* hexagonal ZrP (P63/mmc), r2SCAN structure: HSE06 + Boltzmann transport with a constant relaxation time (remark: the same calculation in r2SCAN missed its lab check on Hall coefficients for a constant mean free path) ordinary Hall coefficient R0 at 295 K in a weak field parallel to a (negative for electron-like carriers) -18.6 ×10⁻¹⁰ m³/C, ordinary Hall resistivity per unit field ρH/B at 295 K for weak B along c (negative for electron-like conduction) -6.79 ×10⁻¹⁰ m³/C, ordinary RH at 295 K (low-field limit, directional average, negative if electron-like) -14.7 ×10⁻¹⁰ m³/C
* CH4 adsorbate on a bare silicon (100) substrate, p(2×2) buckled-dimer surface, coverage 0.85 × 10¹⁴ cm⁻², molecular state: r2SCAN+rVV10 Bader charge on the adsorbate (net, positive for electron loss) -0.01 e, change in vacuum level on adsorption -0.10 eV
* amorphous HfO2 with 6.7 OH groups/nm², intact adsorbed HfI4, coverage = 0.84/nm2: r2SCAN on r2SCAN+rVV10 geometries (remark: one small patch, and a learned potential made the glass) change in vacuum level on adsorption (after minus before) 1.57 eV
* cubic gallium antimonide, H(Sb) center: HSE06 (remark: an unsure finite-size correction; a charge may not be stable; spin-orbit coupling matters here, and is left out) (0/+2) thermodynamic transition level above the valence band edge 0.16 eV, (0/+2) thermodynamic transition level below the conduction band edge 0.72 eV
* α-cristobalite SiO2(101) surface with 2.4 OSi(CH3)3 and 2.4 OH groups per nm², Al atom (bonded to 3 Cl, and to O of the surface) of intact adsorbed AlCl3, coverage = 0.61/nm2: r2SCAN ΔSCF on r2SCAN+rVV10 geometries (remark: its lab check passed, but had no case like this; one of several forms of this termination; its calibration, in a metal, may not carry over) Al 2p3/2 core-electron binding energy (CEBE) from the adsorbate-free substrate's vacuum level on a scale anchored to one measured line 80.33 eV
* cubic diamond (carbon), (Al(C)–H(i)) defect complex, charge 0, atom: Al with 1 H at 1.45 Å and 6 C at 1.72 to 2.34 Å, part of the defect: PBEsol ΔSCF on r2SCAN geometries (remark: such values missed their lab check, which had only other elements) Al 2p core-level shift with respect to Al_C in the -1 charge state 2.36 eV
* pseudomorphic aluminum on niobium (100): r2SCAN+rVV10 biaxial misfit strain relative to the film's own fcc (100) plane (tensile positive) 16.8 %, biaxial strain ε vs. bcc (100) at equal volume per atom (tensile > 0) 4.0 %
* tetragonal (P42/nmc) HfO2 with Al on 6.25% of the cation sites and compensating vacancies on 1.56% of the O sites, clamped to the polar phase's (001) plane at +2% biaxial strain, in its own lowest orientation, one quasi-random Hf30Al2O63 cell: HSE06 on r2SCAN+rVV10 geometries (remark: not checked against measurements; the tetragonal cell is distorted, and is tetragonal only on average) calculated E_gap (counting any defect levels) 5.93 eV
* single W adatom on Ir(111) with both in-plane lattice constants reduced by 3%: RPBE (remark: not checked against measurements) Ea for hopping along the fast-diffusion direction 0.570 eV
* clean Cu(111), reaction HfI4 → HfI4* (between the inhibitors) at a full inhibitor layer of acetylacetone (enol) (bound by Hacac → C5H7O2* + ½ H2; 2.7 per nm²), 1.48 nm² of surface per supercell: optB88-vdW//r2SCAN+rVV10 (remark: not checked against measurements; the inhibitors move aside, over an unknown barrier; the top may be a constrained point on the way into the layer) ETS relative to the separated reactants -0.35 eV, activation energy Ea referenced to the adsorbed state 0.29 eV
* dissociation of adsorbed CH3CH2OH into adsorbed CH3CH2O and H on Ru(0001) at an EtCp precoverage of 1.9 nm⁻², slab area 1.59 × 10⁻¹⁴ cm² per cell: r2SCAN+rVV10//rev-vdW-DF2 (remark: the same calculation in rev-vdW-DF2 missed its lab check on clean surfaces' barriers; any barrier to entering the layer is left out) transition-state energy referenced to the vapor-phase reactant -0.14 eV
* freestanding ZrO2 membrane with (100) faces and 6 cation layers, derived from the polar oIII polymorph (Pca2_1), 2 Al_Zr (top cation layer) + 1 V_O per 1×2 cell, cell area 51 Å², clean slab, polar axis ∥ [001]: PBEsol on r2SCAN+rVV10 geometries (remark: the same calculation in r2SCAN+rVV10 missed its lab check; includes the doped film's leaving its phase with the dopants in the middle) energy of segregation from the centre of the film (negative if exothermic) -0.596 eV per Al
* amorphous In-Ga-Zn oxide (In:Ga:Zn = 1:2:1), O atom (bonded to 1 In and 2 Ga; 2.76 Å from the defect) at an O vacancy holding one H (charge +1; as H on metal; the missing O was bonded to 1 In, 2 Ga and 1 Zn; nearest metals Zn at 1.9 Å, In at 2.0 Å, Ga at 2.4 Å, Ga at 2.9 Å and Ga at 3.2 Å): r2SCAN (remark: not checked against measurements; a learned potential made the glass; includes a lasting rearrangement of the glass; without the cell's charged background, about 0.2 eV higher per unit of positive charge; with the core hole its sign may differ) ΔEB(O 1s, initial state) with respect to the pristine-film O average 0.05 eV, change in the atom's initial-state O 1s binding energy on introducing the defect 0.18 eV
* amorphous InGaZnO_x (In/Ga/Zn molar ratio 2/1/2), O atom (neighbours Zn at 1.90 Å (which has 4 O), Zn at 1.94 Å (4 O), In at 2.08 Å (4 O); 3.11 Å from the defect) at an O vacancy (charge +1; the missing O was bonded to 3 In; nearest metals In at 2.1 Å, In at 2.2 Å, In at 2.6 Å, In at 3.3 Å and Zn at 3.5 Å): r2SCAN (remark: not checked against measurements; a learned potential made the glass; this form is never the stable one in HSE06) isotropic hyperfine interaction constant of the ¹⁷O nucleus -47.7 MHz, oxygen-17 principal hyperfine parameter A of smallest magnitude -38.1 MHz, intermediate-magnitude principal component of the oxygen-17 hyperfine interaction -38.2 MHz, principal ¹⁷O hyperfine coupling constant of largest magnitude -66.9 MHz
* the reaction CH2NH2* → CHNH2* + H* on Al-terminated RuAl(100): harmonic transition-state theory on optB88-vdW//rev-vdW-DF2 (remark: the same calculation in rev-vdW-DF2 missed its lab check on barriers) log10 of the forward rate coefficient in s⁻¹ at 200 °C -2.4, log10 of the forward rate coefficient in s⁻¹ at 300 °C 0.4, log10 of the forward rate coefficient in s⁻¹ at 400 °C 2.4, log10 of the reverse rate constant in s⁻¹ at 300 °C, per site at unit coverages 9.2
* fluorite-type cobalt disilicide (Fm-3m), diffusion of the Pd(Co)-V(Co) complex, path: the lowest for long-range travel: PBEsol (remark: not checked against measurements) migration barrier 2.43 eV, activation volume for migration (positive when the barrier increases with pressure) 2.2 Å3, lowest slope of migration energy vs. tensile biaxial strain in the (001) plane among hop orientations -75 meV/%, highest slope of migration energy vs. tensile biaxial strain in the (001) plane among hop orientations 64 meV/%, smallest signed change in migration barrier per unit tensile strain over all orientations, uniaxial stress along [100] -59 meV/%, highest change in migration barrier per unit tensile strain over all orientations, uniaxial stress along [100] 27 meV/%
* InGaZnO4 quenched into the amorphous state at 3 K ps⁻¹, O atom (bonded to 1 In and 2 Ga; 2.08 Å from the defect) at interstitial H (charge -1; as a hydroxyl; nearest metals Ga at 2.4 Å, In at 2.7 Å, Ga at 2.7 Å, In at 2.9 Å and Ga at 3.2 Å): r2SCAN (remark: not checked against measurements; a learned potential made the glass; it may ionize in a larger cell; metals trap two of the electrons, and in HSE06 such forms are almost never as stable as charge +1; without the cell's charged background, about 0.2 eV higher per unit of positive charge; with the core hole its sign may differ) ΔEB(O 1s, initial state) with respect to the pristine-film O average 0.48 eV, change in the atom's initial-state O 1s binding energy on introducing the defect 0.03 eV
* product complex of the gas-phase ligand exchange Ir(acac)(cod) + BH3 → IrH(cod) + BH2OC(CH3)(CHC(CH3)(O)), singlet; acac: acetylacetonate, cod: 1,5-cyclooctadiene: PW6B95-D3(BJ)//ωB97X-D3(BJ) (remark: not checked against measurements) enthalpy relative to the separated reactants at 298 K -141.2 kJ/mol
* Si0.5Ge0.5(100)-(2×1) with one Cl per dimer atom, etch step (*Si)SiCl3 → *SiCl + SiCl2(g) (SiCl2 leaving; once the site has reacted with 2 HCl), periodic surface cell, 1.22 nm² in area: ωB97M-V//r2SCAN+rVV10 (remark: not checked against measurements; includes the strain of a crowded layer; one random arrangement of the alloy) surface reaction energy before product desorption 1.09 eV
* tetragonal (P42/nmc) Hf0.5Zr0.5O2 with Gd on 6.25% of the cation sites, Si on 3.12% of the cation sites and compensating vacancies on 1.56% of the O sites, stress-free, one quasi-random Zr15Hf14Gd2SiO63 cell: HSE06 on r2SCAN+rVV10 geometries (remark: not checked against measurements; 4f levels left out) energy of the highest filled state with respect to the polar Pca2_1 phase's, with the anions as the alignment reference -0.12 eV, CBM relative to the polar Pca21 phase's CBM, anion-aligned 0.39 eV
* added oxygen atom in amorphous Ti35Al15N50, avg. across cells: r2SCAN (remark: not checked against measurements; the glass itself settled at a saddle, which makes this unsure; leaves out a cell with no converged saddle; a learned potential made the glass) zero-point correction to the activation energy of permeation (from triplet O2 gas) 0.02 eV
* ordered Hf0.5Zr0.5O2 (Pc), Ge(Hf) center, ferroelectric orthorhombic phase with alternating (001) planes of Hf and Zr, q = 0: r2SCAN Bader charge of one Zr atom 4.1 Å from the defect center 2.67 e, Bader charge of one O atom 4.9 Å from the defect center -1.33 e
* gas-phase ion-pair formation e⁻ + ScMe → Sc⁺ + CH3⁻ + e⁻: r2SCAN-D4//ωB97X-D3(BJ) (remark: not checked against measurements; an electronic state is unsure) thermodynamic threshold (T = 0 K) 8.71 eV
* CH3CH2OH* → CH3CHOH* + H* on Rh(111) precovered with 9.9 CO/nm², slab area 1.01 × 10⁻¹⁴ cm² per cell: harmonic transition-state theory on rev-vdW-DF2 (remark: this method missed its lab check on clean surfaces' barriers; the barrier may be too high, as the path starts above the reactants' lowest state; the barrier may be too low, as DFT didn't follow the whole path) log10 of the forward rate coefficient in s⁻¹ at 200 °C 7.5, log10 of the forward rate coefficient in s⁻¹ at 300 °C 8.4, log10 of the forward rate coefficient in s⁻¹ at 400 °C 9.0